DFT (LDA) run on ordered CdBr₀.₇₅Cl₁.₂₅ (space group #6) finished: theoretical band gap = 3.0 eV
DFT-PBEsol run on calcite calcium carbonate finished: theoretical band gap = 5.0 eV
rVV10 run on Sb₃AsS₂Se₄ (space group #8) finished: bulk modulus = 34 GPa
DFT-PBEsol run on ordered Cs₂S₀.₅Se₀.₅ (space group #123) finished: electron effective mass m* = 0.33 m_e
r2SCAN+D3(BJ)+SOC run on GaAgSTe (space group #9) finished: theoretical band gap = 1.1 eV
DFT-PBEsol run on calcium platinum copper silicide CaPtCuSi₂ (space group #119) finished: formation energy per atom = -0.7 eV atom⁻¹
DFT-PBEsol run on gallium niobate (GaNbO₄) (space group #12), +1.5% equibiaxial strain in (001) finished: static dielectric constant κ = 19
DFT-r2SCAN run on rubidium sodium zinc antimonide RbNaZn₂Sb₂ (space group #164) finished: average lattice thermal conductivity at 300 K = 1.937 W/(m K), lattice thermal conductivity perpendicular to the c axis at 300 K = 2.641 W/(m K), κ_ph ∥ c at 300 K = 0.530 W/(m K), directionally averaged lattice thermal conductivity at 300 K without isotope scattering = 1.959 W/(m K)
PET-OMat-S (machine-learned potential) run on sodium strontium lead bromide Na₂SrPbBr₆ (space group #146) finished: formation energy per atom = -1.7 eV atom⁻¹
optB88-vdW run on Ba3Sr3S2Se4 (space group C2) finished: formation energy per atom = -2.4 eV atom⁻¹
DFT (LDA) run on Sn₂SSeTe₂ (space group #156), +2% biaxial (0001) strain at constant perpendicular cell length finished: theoretical band gap = 0.0 eV
vdW-DF2 run on CaRaBaSeO₆ (space group #216) finished: bulk modulus = 99 GPa